Calculated properties

monoclinic Ga4In3ScO12 [No. 12] by HSE06 → mixing enthalpy with respect to P63/mmc InGaO3 and P63/mmc ScGaO3 7.083 meV/atom